{"compound": "cubic germanium disulfide", "space_group": "No. 205", "method": "optB88-vdW", "calculated energy gap [eV]": 0.0, "measured": "GeS2 (phase not stated): band gap 3.4 eV"}
{"compound": "tetragonal LaRhP", "space_group": "No. 109", "method": "HISS+SOC", "mean atomic volume [Å3/atom]": 20}
{"compound": "monoclinic Hg3ZnTe4", "space_group": "No. 6", "method": "Stillinger-Weber (force field)", "mean atomic volume [Å3/atom]": 32}
{"compound": "cubic K2TiRuO6", "space_group": "No. 225", "method": "GGA-PBEsol", "mean atomic volume [Å3/atom]": 12}
{"compound": "cubic manganese gallium nitride", "space_group": "No. 221", "method": "GGA-PBEsol", "magnetization M [Bohr magnetons per atom]": 0.6}
{"compound": "tetragonal Ca2InGaN2", "space_group": "No. 99", "system": "at 3 GPa", "method": "HSE", "lowest ω_opt(Γ) (< 0 if imaginary) [cm^-1]": 109.8}
{"compound": "orthorhombic Y2InBiO7", "space_group": "No. 40", "method": "SevenNet-0 (machine-learned potential)", "mean atomic volume [Å3/atom]": 14}
{"compound": "ZrNbCN", "space_group": "P21/m", "method": "GGA-PBEsol", "remark": "without LO-TO splitting", "highest optical phonon frequency at Γ [cm^-1]": 648}
{"compound": "monoclinic In3GaP3Sb", "space_group": "No. 6", "method": "PET-MAD-S 1.6 (machine-learned potential)", "mean atomic volume [Å3/atom]": 26}
{"compound": "tetragonal AgCuAsO4", "space_group": "No. 82", "system": "under +4.5% shear between [100] and [001]", "method": "HSE", "lowest ω_opt(Γ) (< 0 if imaginary) [cm^-1]": 65.47}
{"compound": "In4GaP2Sb3", "space_group": "R3m", "system": "-2% biaxial strain in the (0001) plane", "method": "LDA", "mean atomic volume [Å3/atom]": 28}
{"compound": "hexagonal Ca2ZnTe3", "space_group": "No. 182", "method": "AM05", "formation enthalpy [eV/atom]": -1.1}
{"compound": "Y4LiZn", "space_group": "P4/mmm", "method": "GGA-PBEsol", "DOS within ~0.2 eV of E_F [states/eV per atom]": 1.289, "G_VRH [GPa]": 26.75, "Hill Young's modulus E_H [GPa]": 66.58, "elastic stiffness coefficient c11 [GPa]": 70.59, "elastic stiffness coefficient c12 [GPa]": 33.55, "elastic stiffness coefficient c13 [GPa]": 30.54}
{"compound": "tetragonal MgAl2GeN4", "space_group": "No. 121", "method": "GGA-PBEsol", "remark": "doubtful", "hole effective mass m_h* harmonically averaged over directions [m_e]": 0.706}
{"compound": "hexagonal BaNi3Cu2", "space_group": "No. 191", "method": "HSE", "mean atomic volume [Å3/atom]": 16}
{"compound": "monoclinic K2YBiS4", "space_group": "No. 10", "method": "GGA-PBEsol", "θ_D from the mean sound velocity [K]": 288.8}
{"compound": "monoclinic BeZn2Te3", "space_group": "No. 9", "method": "GGA-PBEsol", "mean bond length at the Zn site for 4-fold coordination [angstrom]": 2.620}
{"compound": "h-magnesium oxide", "system": "biaxial ε_∥ = -1.5%, (11-20) plane", "method": "r²SCAN", "E_strain [meV per atom]": 3.173, "mean biaxial stress (tension positive) [GPa]": -3.075}
{"compound": "stannite Cu2CoSiS4", "method": "r²SCAN", "remark": "not the ground state", "unit-cell edge length a [angstrom]": 5.195, "c [angstrom]": 10.42, "density [g cm⁻³]": 4.043, "average nearest-neighbor distance [angstrom]": 2.205, "measured": "a = 5.27, c = 10.327 Å (stannite, 300 K), density 3.9764 g/cm³ (tetragonal, calculated from X-ray cell)"}
{"compound": "trigonal W3MoC2Si2", "space_group": "No. 156", "method": "HSE", "remark": "doubtful: it includes the strain energy of another functional's geometry", "formation enthalpy [eV/atom]": 0.1}
{"compound": "TlCdFBr2", "space_group": "P21/m", "system": "-1% biaxial strain in the (001) plane", "method": "rVV10", "E_strain [meV per atom]": 0.729, "mean biaxial stress (tension positive) [GPa]": -0.418}
{"compound": "rhombohedral SbGa3P3As", "space_group": "No. 160", "method": "r²SCAN+SOC", "formation enthalpy [eV/atom]": -0.2}
{"compound": "rhombohedral CdZn3Te4", "space_group": "No. 160", "system": "under uniaxial strain of +3% in the [11-20] direction", "method": "r²SCAN", "E_strain [meV per atom]": 4.597, "uniaxial stress (tension positive) [GPa]": 1.605}
{"compound": "rhombohedral HfMnCu3Zn", "space_group": "No. 160", "method": "GGA-PBEsol", "remark": "not the ground state", "formation enthalpy [eV/atom]": 0.0}
{"compound": "tetragonal Ba3Ca2Bi2O2", "space_group": "No. 115", "method": "HSE12s", "calculated energy gap [eV]": 0.8}
{"compound": "orthorhombic Mo2In3Sb", "space_group": "No. 42", "method": "GGA-PBEsol", "remark": "without LO-TO splitting", "highest optical phonon frequency at Γ [cm^-1]": 229}
{"compound": "AgCoPd2As2", "space_group": "P-4m2", "system": "on the lattice of RhCoPd2As2", "method": "HSE", "calculated energy gap [eV]": 0.0}
{"compound": "tetragonal Ti2RhSi2", "space_group": "No. 127", "method": "HISS", "DOS within ~0.2 eV of E_F [states/eV per atom]": 0.293}
{"compound": "trigonal CsScGeBr6", "space_group": "No. 149", "method": "HSE", "calculated direct gap E_g,dir [eV]": 3.920}
{"compound": "tetragonal CaCuN", "space_group": "No. 131", "method": "MACE-MPA-0 (machine-learned potential)", "formation enthalpy [eV/atom]": -0.6}
{"compound": "monoclinic CoSn", "space_group": "No. 11", "method": "r²SCAN", "mean atomic volume [Å3/atom]": 16}
{"compound": "A15 Mo3Ge", "method": "MS1", "mean atomic volume [Å3/atom]": 15}